crystal; space group; functional; density of states within about 0.2 eV of the Fermi energy [states/eV per atom]
Ag3Cu3Sb2; Pmm2; DFT-LDA; 0.274